First-principles data

cubic TiBaO3 (Pm-3m) / r2SCAN / cohesive energy E_coh: 6.43 eV per atom
Heusler AlTaNi2, geometry: r2SCAN / RPA / cohesive energy E_coh: 5.36 eV per atom
SnAg8Se6 (Pmn2_1) / r2SCAN (remark: it relaxed far from the starting structure) / cohesive energy E_coh: 2.97 eV per atom
hexagonal TaSi2 / r2SCAN / cohesive energy E_coh: 6.22 eV per atom
B33 ZrNi (Cmcm), on the r2SCAN structure / RPA / cohesive energy E_coh: 5.54 eV per atom [measured: cohesive energy = 5.88 eV per atom (B33 (CrB type))]
FeO (Fm-3m) / r2SCAN / cohesive energy E_coh: 4.99 eV per atom [measured: cohesive energy = 4.83 eV per atom (heats of formation)]
rutile CoF2 / r2SCAN / cohesive energy E_coh: 4.39 eV per atom [measured: cohesive energy = 4.37 eV per atom (heats of formation)]
CuLa3O2S3 (Pnma) / r²SCAN+rVV10 / cohesive energy E_coh: 6.25 eV per atom
Ca4LaO10B3 (Cm) / r2SCAN / cohesive energy E_coh: 6.49 eV per atom
rhombohedral SbI3, at the r2SCAN+rVV10 geometry / RPA / cohesive energy E_coh: 1.90 eV per atom [measured: cohesive energy = 1.73 eV per atom (heats of formation)]
body-centered cubic Rb / r2SCAN / cohesive energy E_coh: 0.75 eV per atom [measured: cohesive energy = 19.6 kcal/mol, or 0.85 eV per atom (heat of atomization)]
Mo3Ni2O8 (P6_3mc) / r²SCAN+rVV10 / cohesive energy E_coh: 5.75 eV per atom
SnVRh2 (I4/mmm) / r2SCAN / cohesive energy E_coh: 5.16 eV per atom
TiCl4 (P2_1/c) / r²SCAN+rVV10 / cohesive energy E_coh: 3.92 eV per atom
WB4 (P6_3/mmc) / r²SCAN+rVV10 / cohesive energy E_coh: 6.97 eV per atom
Cs2Sb (Pnma) / r²SCAN+rVV10 / cohesive energy E_coh: 2.07 eV per atom
Bi4O3(BO3)2 (P21/c) / r2SCAN / cohesive energy E_coh: 4.90 eV per atom
defect chalcopyrite In2ZnTe4 / r²SCAN+rVV10 / cohesive energy E_coh: 2.90 eV per atom
D024 Pd3Hf / r2SCAN / cohesive energy E_coh: 5.55 eV per atom
rocksalt VO / r2SCAN / cohesive energy E_coh: 5.98 eV per atom [measured: cohesive energy = 1195 kJ/mol (heats of formation)]
Bi2Ge3O9 (P63/m) / r2SCAN / cohesive energy E_coh: 4.59 eV per atom
LiBH4 (Pnma), on the r2SCAN structure / AFQMC / cohesive energy E_coh: 3.22 eV per atom
cubic SnCsCl3 / r2SCAN / cohesive energy E_coh: 3.18 eV per atom
Cu2PbO2 (C2/c) / r2SCAN / cohesive energy E_coh: 4.03 eV per atom
C15 Al2Sc / r2SCAN / cohesive energy E_coh: 4.27 eV per atom
Heusler Rh2MnSn (Fm-3m), on the r2SCAN structure / RPA / cohesive energy E_coh: 4.90 eV per atom
B2 AlSc, geometry: r2SCAN / RPA / cohesive energy E_coh: 4.04 eV per atom
Nb2Tl4S11 (P-1) / r2SCAN / cohesive energy E_coh: 3.83 eV per atom
alpha-GeSe / r²SCAN+rVV10 / cohesive energy E_coh: 3.59 eV per atom [measured: cohesive energy = 642 kJ/mol (heats of formation)]
rocksalt MgS (Fm-3m) / r2SCAN / cohesive energy E_coh: 4.00 eV per atom [measured: cohesive energy = 739 kJ/mol, or 3.83 eV per atom (heats of formation)]
HgF2 (Fm-3m), geometry: r2SCAN / AFQMC / cohesive energy E_coh: 2.37 eV per atom [measured: cohesive energy = 2.25 eV per atom (heats of formation)]
Pb2RbBr5 (I4/mcm) / r2SCAN / cohesive energy E_coh: 2.96 eV per atom